First-principles data

When F₇Mn₃Tl [Imma] is calculated with DFT (r2SCAN), the theoretical gap between filled and empty bands at the mesh's k-points, which can be wider than the band gap (0 if under 0.1 eV) is 2.13 eV. We ran DFT (r2SCAN) on ordered Mg₀.₂Hg₀.₈S₀.₂Te₀.₈ [Imm2] and found that its volume is 32.8 Å³ per atom. When calcium thioaluminate [I422] is calculated with MS2 (remark: doubtful), the mean electron mass is 0.72 electron masses. When InKS₂ [Pna2₁] is calculated with hybrid DFT (HSE06), the theoretical smallest direct gap is 3.141 eV and the median energy of the optical transitions is 6.945 eV. When Al₅As₄B₂Bi₃ [R3m] is calculated with DFT (r2SCAN), the density of states within about 0.4 eV of the Fermi level is 0.102 states/eV per atom. When BC₃Ga₄V₈ [R3m] (ε_biax = +1.6% in the (0001) plane) is calculated with DFT (LDA), the density of states within about 0.4 eV of the Fermi level is 0.565 states/eV per atom. When carbon diselenide [Pa-3] is calculated with DD-r²SCANH, the theoretical smallest direct gap is 4.255 eV. We ran hybrid DFT (HSE06) on As₂Mg₆Mn [P-62m] and found that its theoretical band gap is 0.00 eV. We ran PET-OMat-S (machine-learned potential) on Co₅Pt [P-62m] and found that its volume is 11.7 Å³ per atom. We ran PET-OMat-S+D3(BJ) (machine-learned potential) on C₆HF₅O [Cc] (-1% axial strain in the [100] direction) and found that its energy relative to the unstrained cell is 0.024 meV/atom and its uniaxial stress, positive in tension is -0.088 GPa. When C22H18N4O6S2 [P21/c] (+0.5% uniaxial strain along [100]) is calculated with DFT (LDA) (remark: doubtful), the mean electron mass is 4.81 electron masses. We ran DFT (r2SCAN) on Ga₅RhU [P4/mmm] and found that its volume is 17.6 Å³ per atom. We ran DFT (PBEsol) on PtY₂ [Pnma] (ε_biax = +1% in the (100) plane) and found that its volume is 24.4 Å³ per atom. When CoFeRu₂ [P4/mmm] is calculated with BLYP+SOC (remark: doubtful), the net moment is 0.06 μB per atom. When CsHg₂InTe₄ [I222] is calculated with PBEsol+D3(BJ) (remark: doubtful: it relaxed to a cell whose proportions differ from the given one's by over 8%), the hole mass (harmonic mean over directions) is 0.645 m_e. When Rb3MnO4 [I-42m] (at 2 GPa) is calculated with PET-OMat-S (machine-learned potential), the volume is 20.5 Å³ per atom.